Simulation summary

LAK on r2SCAN geometries predicts that a Zn atom (bonded to 4 O; 3.72 Å from the defect) at interstitial H (charge -1; as a hydroxyl; nearest metals Zn at 2.4 Å, Ga at 2.5 Å, Ga at 2.5 Å, In at 2.7 Å and Zn at 3.2 Å) in InGaZnO4 in the amorphous state (remark: such values missed their lab check; a learned potential made the glass; metals trap two of the electrons, and in HSE06 such forms are almost never as stable as charge +1; includes a lasting rearrangement of the glass) has an electric quadrupole interaction constant C_Q(⁶⁷Zn) of 16.6 MHz.